DFT results

r2SCAN-D4//ωB97X-D3(BJ) predicts that the bimolecular gas-phase exchange MoO₂F₂ + SiH₂Cl₂ → MoO₂ClF + SiH₂ClF (remark: not checked against measurements) has an activation enthalpy at 298 K relative to the separated reactants on the singlet surface of 45.3 kJ mol⁻¹.
r2SCAN+rVV10//rev-vdW-DF2 predicts that the reaction Ru(C2H5)* + O* → Ru(CH3CH)* + OH* on Ru(10-15) (remark: this method puts whole depositions too far uphill) has a reaction energy for separately adsorbed reactants and products of 0.15 eV.
RPBE ΔSCF on r2SCAN+rVV10 geometries gives a C atom (bonded to 2 H, C and Ga; one of 3 alike) of gaseous triethylgallium (GaEt3) (isolated molecule) (remark: its lab check passed, but lacked some of these elements) a C 1s core ionization energy (vacuum-level reference, calibrated using one measured peak) of 289.45 eV and a C 1s core-level shift with respect to C bound to 4 H atoms in gaseous CH₄ of -1.39 eV.
a collision-limit estimate on r2SCAN-D4//PBE0-D3(BJ) gives the gas-phase reaction [Y(SiH3)3]2 → 2 Y(SiH3)3 (remark: not checked against measurements) an upper-limit estimate of log10(k∞ / s⁻¹) at T = 200 °C of -17.1, an upper-limit estimate of log10(k∞ / s⁻¹) at T = 300 °C of -10.2 and an upper-limit estimate of log10(k∞ / s⁻¹) at T = 400 °C of -5.3.
rev-vdW-DF2 predicts that an ordered monolayer of the alkyne C20H38 (R-C≡CH → RCC* + ½ H2, R = octadecyl) on unmodified copper (111) (4.55 molecules per nm², 1 per cell) (remark: not checked against measurements) has an energy change per molecule on reaction of the gas with the uncoated surface (negative if energy is released) of -2.13 eV, a reaction energy per unit area relative to the uncoated surface and gas-phase molecules (negative = favorable) of -9.7 eV/nm² and a work function of the surface without the monolayer of 5.09 eV.
rev-vdW-DF2 gives the surface reaction CH₃CHC* → CH₂CHC* + H* on the Ni-terminated δ-Ni₂Si(100) surface (axes b < a < c) (remark: this method missed its lab check) an activation energy from the adsorbed reactant of 0.94 eV.
ωB97M-V/SMD//B3LYP-D4 predicts that the NH₃-promoted aqueous-phase hydrolysis of the Si-Ge linkage in the Si(GeH₃)(OH)₂-GeH₃ cluster representing SiGe (3 further explicit waters, etchant at 1 mol/L, associative path) (remark: this method missed its lab check; ωB97M-V's barriers for Ge and SiGe are far above those from measured etch rates) has a Gibbs free energy of activation ΔG‡ at 25 °C for the greatest climb from the reactants or any previously reached minimum of 57.1 kJ mol⁻¹, a lg(k/s⁻¹) per bond from Eyring theory at 25 °C and c(etchant) = 1 mol/L of 2.8 and a log_10 of the per-bond second-order Eyring rate constant (M⁻¹ s⁻¹) at 25 °C in the dilute limit of 2.8.
PBE0-D3(BJ) on r2SCAN+rVV10 geometries gives the reaction Ge-O + HF → Ge-F + H-O of one molecule with one Ge-O bond in amorphous-phase GeO₂ (lowest found in a search over such bonds) (remark: the same calculation in r2SCAN+rVV10 missed its lab check on reaction energies; a learned potential made the glass) a reaction energy relative to the gas-phase molecule and the pristine glass (negative = exothermic) of -0.83 eV.
ωB97X-D3(BJ) predicts that the gas-phase reaction MoOF4 + SiH3OH → Mo(OSiH3)(OH)F4 (second reactant: a molecular model of a lone silanol, in its smallest model; surface modeled: silica) has a Hirshfeld charge on Mo in the product of 1.10 e.
harmonic transition-state theory on r2SCAN+rVV10//rev-vdW-DF2 predicts that the cleavage reaction N₂H₄(a) → 2 NH₂(a) on the NH-covered Ir(111) facet (3.9 NH per square nanometre) (1.03 nm² cell) (remark: the same calculation in rev-vdW-DF2 missed its lab check on clean surfaces' barriers; the layer has a lower arrangement that the search missed; the search may have missed a lower arrangement of the layer; any barrier to entering the layer is left out) has a log10 γ (reaction probability per gas-phase collision with the surface, no blocking by the layer, 300 °C) of 0.0.
r2SCAN with HSE06 band edges predicts that a silicon interstitial defect in t-ZrO₂ (in the growth that favours it most, with chemical potentials relative to the elements of -0.1 eV for Si) (remark: a lower state may be missing; the guest may have taken a host atom's site; not checked against measurements) has an E_f(q = 0, EF = E_VBM) of 6.26 eV.
B2GP-PLYP-D3(BJ)//ωB97X-D3(BJ) predicts that the gas-phase ion-pair formation e⁻ + MoCl3(OMe) → MoCl3⁻ + OCH3⁺ (rearranged) + e⁻ (remark: not checked against measurements) has a thermochemical threshold at 0 K of 8.22 eV.
ωB97X-D3(BJ) predicts that the post-reactive complex for WF₆ + HOSiH₂OSiH₂OH → W(OSiH₂OSiH₂OH)F₅ + HF (gas phase) (singlet; path: proton relay through the neighboring OH; second reactant: a molecular model of a pair of neighbouring silanols; surface modeled: silica) has a molar entropy at 298 K and 1 bar referenced to the isolated reactants of -155.7 J/(mol K) and a total Hirshfeld charge of the reactant 1 fragment of -0.16 e.
transition-state theory on rev-vdW-DF2//r2SCAN+rVV10 predicts that the reaction EtOH → OEt* + H* (by O-H scission; EtOH = ethanol) on bare C54-TiSi2(001) (1.57 nm² cell, gas at 10 Pa) (remark: this method missed its lab check on sticking probabilities; the slab has a lower form) has an Arrhenius Ea of the reaction from the adsorbed state at 250 °C of 0.32 eV, a log10 of the forward rate constant from the adsorbed state (s⁻¹) at 250 °C of 9.8 and a log10 of the reaction probability at 250 °C of 0.0.
harmonic transition-state theory on r2SCAN+rVV10//rev-vdW-DF2 predicts that the reaction NH3* + Br* → NH2* + HBr* on Si-terminated TiSi(210) (axes b < c < a) (remark: the same calculation in rev-vdW-DF2 missed its lab check on barriers) has a log10 of the forward reaction rate per site in s⁻¹ at unit coverages and 200 °C of -6.7, a log10 of the forward reaction rate per site in s⁻¹ at unit coverages and 300 °C of -3.5, a log10 of the forward reaction rate per site in s⁻¹ at unit coverages and 400 °C of -1.2 and a log10 of the backward rate constant in site⁻¹ s⁻¹ at 300 °C and unit coverages of 9.9.
rev-vdW-DF2 gives the reaction CH2CN* → CHCN* + H* on Ni(111) (remark: this method missed its lab check) an activation energy from the adsorbed reactant of 0.88 eV.
transition-state theory on rev-vdW-DF2//r2SCAN+rVV10 gives the reaction Ru(tmm)(CO)3 → Ru(tmm)(CO)2* + CO (Ru(tmm)(CO)3 = tricarbonyl(trimethylenemethane)ruthenium) at a full inhibitor layer of trimethoxy(propyl)silane (bound by Si(nPr)(OMe)3 + H* → SiC5H13O2* + CH4O; 2.5 per nm²), less one molecule per cell, on amorphous HfO2 with 6.7 OH per nm² (1.19 nm² cell, gas at 10 Pa) (remark: not checked against measurements; one patch of a glass that a learned potential made; with estimated vibrations) a log10 of the forward rate constant from the adsorbed state (s⁻¹) at 250 °C of -7.6.
PBE0-D3(BJ)//ωB97X-D3(BJ) gives the gas-phase dissociative electron attachment e⁻ + Nb(OEt)5 → Nb(OEt)4⁻ + OEt (remark: not checked against measurements; a structure keeps a stray imaginary mode) a thermochemical threshold at 0 K of 3.27 eV.
DD-RSH-CAM gives a ruthenium atom occupying a titanium lattice site in cubic SrTiO₃ a full width at half maximum of the emission band at 300 K for hole capture at charge 0 of 0.70 eV.
r2SCAN on HSE06 geometries gives Sb on Si's site next to interstitial C in diamond cubic Si in Fd-3m (charge +2, spin 1/2, about Cs symmetry, nucleus: Si with 4 Si at 2.33 to 2.36 Å, 3.36 Å from the atom with the most spin, mean of 2 alike) (remark: the isotropic part lacks core polarization) a Si-29 contact hyperfine constant of -21.0 MHz and a ²⁹Si anisotropic hyperfine parameter b (with A∥ = a + 2b) of -5.08 MHz.
DFT (LDA) gives tetragonal (P42/nmc) Hf₀.₅Zr₀.₅O₂:Ca with Ca at a cation-site fraction of 3.12% and compensating V_O at an O-site fraction of 1.56% (clamped to the polar phase's (111) plane at 0% biaxial strain, in its own lowest orientation, one quasi-random Zr16Hf15CaO63 cell) (remark: not checked against measurements) a calculated VBM–CBM gap (counting any defect levels) of 4.02 eV.
DFT (r2SCAN) gives Ge-substituted GaAs (F-43m, 1.56% Ge occupancy on the Ga site, 3.4×10²⁰ cm⁻³) (periodic array of neutral dopants, at the undoped r2SCAN lattice, no spin-orbit coupling) (remark: the same calculation in HSE06 missed its lab check) an increase in the optical gap ΔEg,opt (undoped host, rigid bands, equal electron density) of 0.667 eV, a Drude effective mass of the dopant-free host with as many conduction electrons, modelled with rigid bands of 0.176 m_e and an unscreened plasma energy Ep for an equal density of conduction electrons in the frozen band structure of the undoped crystal of 1.64 eV.
detailed balance with unit sticking on optB88-vdW//rev-vdW-DF2 gives CH2NH adsorbed on Si-terminated ZrSi2(021) (axes c < a < b) (remark: the same calculation in rev-vdW-DF2 missed its lab check on binding energies) a log10 of the rate constant for desorption in s⁻¹ at 200 °C of -1.6, a log10 of the rate constant for desorption in s⁻¹ at 300 °C of 1.8 and a log10 of the rate constant for desorption in s⁻¹ at 400 °C of 4.2.
CCSD(T)//ωB97X-D3(BJ) predicts that F⁻ formation from gaseous SiH₂FBr by electron-induced ion-pair dissociation, leaving SiH₂Br⁺ (remark: not checked against measurements) has a thermochemical threshold at 0 K of 10.97 eV.